TiTaO$_{4}$ (space group Cmmm) | DFT (PBE) | magnetic moment: 0.12 Bohr magnetons per atom